Calculated properties

At the DFT (PBE) level, a (11-20)-oriented surface of ordered InAs0.5Sb0.5 [P3m1, trigonal] (6.8 Å film) shows a surface energy per unit area of 0.34 J m⁻².
According to HSE06@PBE, HfLi2F6 [P-31m, trigonal] has a computed smallest direct gap of 10.13 eV.